gas-phase protolysis TiCpCl3 + CH3OH → Ti(CH3O)CpCl2 + HCl by ωB97X-D3(BJ) -> Ti-O distance (new bond in the first product) 1.75 Å, Ti-O Mayer bond order (new bond in the first product) 1.12, Hirshfeld charge on the Ti in the first product 0.41 e, H-Cl distance (new bond in the second product) 1.28 Å, H-Cl Mayer bond order (new bond in the second product) 0.99